DFT results

Task: estimate the optB88-vdW result for RuRhInSn (F-43m, #216).
Answer: C44 44.45 GPa, polycrystalline Poisson's ratio ν (Hill average) 0.375, polycrystalline longitudinal sound velocity 4.360 km s⁻¹, speed of sound (shear waves, polycrystal) 1.952 km s⁻¹ and Debye temperature derived from elastic moduli 252.6 K

Q: What does SevenNet-0 (machine-learned potential) give for Ce2AuZnSi2 (P-6m2, #187)?
A: The C44 is 28.74 GPa, the polycrystalline Poisson's ratio ν (Hill average) is 0.355, the polycrystalline longitudinal sound velocity is 3.859 km s⁻¹, the speed of sound (shear waves, polycrystal) is 1.832 km s⁻¹ and the Debye temperature derived from elastic moduli is 221.3 K.

Q: What does SevenNet-l3i5 (machine-learned potential) give for B2NP (R3m) (remark: doubtful: it relaxed to a cell whose proportions differ from the given one's by over 8%)?
A: The C44 is 141.5 GPa, the polycrystalline Poisson's ratio ν (Hill average) is 0.271, the Vickers hardness (empirical model) is 22.34 GPa, the polycrystalline longitudinal sound velocity is 11.73 km s⁻¹, the speed of sound (shear waves, polycrystal) is 6.579 km s⁻¹ and the Debye temperature derived from elastic moduli is 1086 K.

Task: estimate the SOGGA result for AgHg2InS4 (I-42m, #121).
Answer: C44 22.70 GPa, polycrystalline Poisson's ratio ν (Hill average) 0.388, polycrystalline longitudinal sound velocity 3.623 km s⁻¹, speed of sound (shear waves, polycrystal) 1.550 km s⁻¹ and Debye temperature derived from elastic moduli 179.9 K

Task: estimate the PET-OMat-S (machine-learned potential) result for TiNiCuAl (P63mc, #186).
Answer: C44 47.88 GPa, polycrystalline Poisson's ratio ν (Hill average) 0.310, polycrystalline longitudinal sound velocity 6.048 km s⁻¹, speed of sound (shear waves, polycrystal) 3.173 km s⁻¹ and Debye temperature derived from elastic moduli 441.5 K

Task: estimate the PET-OMat-S+D3(BJ) (machine-learned potential) result for Cd3Be2SeTe4 (I-4m2, #119).
Answer: C44 19.00 GPa, polycrystalline Poisson's ratio ν (Hill average) 0.340, polycrystalline longitudinal sound velocity 3.591 km s⁻¹, speed of sound (shear waves, polycrystal) 1.770 km s⁻¹ and Debye temperature derived from elastic moduli 195.4 K

Task: estimate the PET-OMat-S (machine-learned potential) result for ScAlGa (I4/mmm).
Answer: C44 26.72 GPa, polycrystalline Poisson's ratio ν (Hill average) 0.290, polycrystalline longitudinal sound velocity 5.662 km s⁻¹, speed of sound (shear waves, polycrystal) 3.081 km s⁻¹ and Debye temperature derived from elastic moduli 386.5 K

Q: What does PET-OMat-S (machine-learned potential) give for Al4SnSiTe2 (I-4, #82)?
A: The C44 is 30.24 GPa, the polycrystalline Poisson's ratio ν (Hill average) is 0.275, the polycrystalline longitudinal sound velocity is 4.636 km s⁻¹, the speed of sound (shear waves, polycrystal) is 2.583 km s⁻¹ and the Debye temperature derived from elastic moduli is 278.8 K.

Task: estimate the PET-OMAD-S (machine-learned potential) result for Nb4AlSnC2 (P-6m2, #187).
Answer: C44 107.7 GPa, polycrystalline Poisson's ratio ν (Hill average) 0.266, polycrystalline longitudinal sound velocity 6.083 km s⁻¹, speed of sound (shear waves, polycrystal) 3.434 km s⁻¹ and Debye temperature derived from elastic moduli 461.4 K

Task: estimate the MACE-MPA-0 (machine-learned potential) result for AgZn2GaTe4 (I-42m).
Answer: C44 23.90 GPa, polycrystalline Poisson's ratio ν (Hill average) 0.317, polycrystalline longitudinal sound velocity 3.385 km s⁻¹, speed of sound (shear waves, polycrystal) 1.754 km s⁻¹ and Debye temperature derived from elastic moduli 186.5 K

Q: What does PET-OMAD-S (machine-learned potential) give for ordered Hf0.5Zr0.5Ag (P4mm, #99)?
A: The C44 is 78.57 GPa, the polycrystalline Poisson's ratio ν (Hill average) is 0.312, the polycrystalline longitudinal sound velocity is 4.163 km s⁻¹, the speed of sound (shear waves, polycrystal) is 2.177 km s⁻¹ and the Debye temperature derived from elastic moduli is 271.4 K.

Task: estimate the PET-OMat-S (machine-learned potential) result for Li2BaBiP (I4mm).
Answer: C44 26.75 GPa, polycrystalline Poisson's ratio ν (Hill average) 0.156, polycrystalline longitudinal sound velocity 3.861 km s⁻¹, speed of sound (shear waves, polycrystal) 2.465 km s⁻¹ and Debye temperature derived from elastic moduli 276.2 K

Task: estimate the MACE-MPA-0 (machine-learned potential) result for ordered Mg0.25Cd0.75Ge2 (R-3m, #166).
Answer: C44 4.77 GPa, maximum zone-centre phonon frequency ω_max of the modelled cell 215.3 cm⁻¹, mixing energy relative to MgGe2 and CdGe2 in the R-3m structure 3.243 meV per atom, polycrystalline Poisson's ratio ν (Hill average) 0.395, polycrystalline longitudinal sound velocity 3.136 km s⁻¹ and speed of sound (shear waves, polycrystal) 1.307 km s⁻¹

Q: What does MACE-MPA-0 (machine-learned potential) give for AuAlS2 (R-3m)?
A: The C44 is 18.12 GPa and the polycrystalline Poisson's ratio ν (Hill average) is 0.332.

Task: estimate the PET-MAD-S 1.6 (machine-learned potential) result for La2CN2O2 (P-3m1, #164).
Answer: C44 8.36 GPa and polycrystalline Poisson's ratio ν (Hill average) 0.405

Q: What does PET-OMat-S (machine-learned potential) give for LaAuGe2 (R-3m)?
A: The C44 is 31.76 GPa, the polycrystalline Poisson's ratio ν (Hill average) is 0.349, the polycrystalline longitudinal sound velocity is 3.578 km s⁻¹, the speed of sound (shear waves, polycrystal) is 1.725 km s⁻¹ and the Debye temperature derived from elastic moduli is 205.1 K.

Task: estimate the PET-OMAD-S (machine-learned potential) result for PdZnAgCu (P4mm).
Answer: C44 78.96 GPa and polycrystalline Poisson's ratio ν (Hill average) 0.396

Task: estimate the SevenNet-0 (machine-learned potential) result for NbRhPtZn (I-4m2, #119).
Answer: C44 34.86 GPa and polycrystalline Poisson's ratio ν (Hill average) 0.430

Task: estimate the PET-OMAD-S+D3(BJ) (machine-learned potential) result for In2CS (P-4m2, #115).
Answer: C44 35.33 GPa, polycrystalline Poisson's ratio ν (Hill average) 0.323, polycrystalline longitudinal sound velocity 4.819 km s⁻¹, speed of sound (shear waves, polycrystal) 2.464 km s⁻¹ and Debye temperature derived from elastic moduli 302.7 K

Task: estimate the MACE-MPA-0 (machine-learned potential) result for Zr2PtNiGe2 (R3m, #160).
Answer: C44 59.50 GPa, polycrystalline Poisson's ratio ν (Hill average) 0.331, polycrystalline longitudinal sound velocity 5.285 km s⁻¹, speed of sound (shear waves, polycrystal) 2.654 km s⁻¹ and Debye temperature derived from elastic moduli 334.9 K

Task: estimate the MACE-MPA-0 (machine-learned potential) result for Ti4IrAg (P4/mmm).
Answer: C44 90.25 GPa, polycrystalline Poisson's ratio ν (Hill average) 0.320, polycrystalline longitudinal sound velocity 5.213 km s⁻¹, speed of sound (shear waves, polycrystal) 2.684 km s⁻¹ and Debye temperature derived from elastic moduli 352.5 K

Task: estimate the SevenNet-l3i5 (machine-learned potential) result for Ga2AlPAs2 (P3m1, #156).
Answer: C44 29.12 GPa, polycrystalline Poisson's ratio ν (Hill average) 0.286, Vickers hardness (empirical model) 5.028 GPa, polycrystalline longitudinal sound velocity 5.114 km s⁻¹, speed of sound (shear waves, polycrystal) 2.797 km s⁻¹ and Debye temperature derived from elastic moduli 328.5 K

Q: What does MACE-MPA-0 (machine-learned potential) give for CdPbSb2 (I-42d)?
A: The C44 is 15.90 GPa, the maximum zone-centre phonon frequency ω_max of the modelled cell is 155.4 cm⁻¹, the polycrystalline Poisson's ratio ν (Hill average) is 0.383, the polycrystalline longitudinal sound velocity is 2.918 km s⁻¹, the speed of sound (shear waves, polycrystal) is 1.270 km s⁻¹ and the Debye temperature derived from elastic moduli is 128.6 K.

Q: What does PET-OMat-S (machine-learned potential) give for BaZnS2 (R-3m, #166)?
A: The C44 is 2.09 GPa and the polycrystalline Poisson's ratio ν (Hill average) is 0.407.